| Crystal | Space group | Case | Functional | Electronic DOS in a window of about ±0.2 eV centered on the Fermi energy [states/eV per atom] |
|---|---|---|---|---|
| ZrTi2Se6 | #164 | uniaxial [1-100] strain of -1.2% | DFT (LDA) | 0.289 |
| Sr3CaAu | Pm-3m | - | WC | 0.848 |